{"compound": "ordered Mg₀.₇₅Cd₀.₂₅Te", "space_group": "P-43m, #215", "system": "tungsten on the cadmium site (W_Cd), an ordered alloy", "method": "DD-RSH-CAM", "distance between W and its nearest neighbor Te in the 0 charge state [Å]": 2.77, "off-centre displacement of the W atom at charge 0 [Å]": 0.03}